{"formula": "hafnium disulfide (0001) (P-3m1) on a beryllium telluride (110) (F-43m) substrate", "xc": "r2SCAN+rVV10", "interfacial work of separation [J/m2]": 0.198, "shortest interatomic distance across the interface [Å]": 3.54, "interfacial dipole [eV]": 0.170}
{"formula": "barium aluminate (0001) (P6_322) on a HgCdTe2(100) (P-4m2) [zincblende (110)] substrate", "xc": "r2SCAN+rVV10", "interfacial work of separation [J/m2]": 0.569, "shortest interatomic distance across the interface [Å]": 2.31, "interfacial dipole [eV]": -0.641}
{"formula": "palladium disulfide (001) (Pbca) on a silicon(110) (Fd-3m) substrate, lattice match 2", "xc": "r2SCAN+rVV10", "interfacial work of separation [J/m2]": 1.13, "shortest interatomic distance across the interface [Å]": 2.16, "interfacial dipole [eV]": 0.0872}
{"formula": "interface of CdSSe (81.25% Se) with InPSb (25% Sb), strained to GaSb (110)", "xc": "HSE06+SOC", "valence-band edge of CdS0.1875Se0.8125 above that of InP0.75Sb0.25 [eV]": -0.926, "computed band gap Eg of CdS0.1875Se0.8125 [eV]": 1.44, "computed band gap Eg of InP0.75Sb0.25 [eV]": 0.547}